formula & space group & theory & D(E) averaged from about 0.2 eV below to about 0.2 eV above EF [states/eV per atom] & avg. Fermi velocity vF [10⁵ m/s] \\
\hline
InNi2Sc & #225 & LDA & 0.613 & 4.915 \\
SnIn2S & #166 & r²SCAN+SOC & 0.416 & 8.966 \\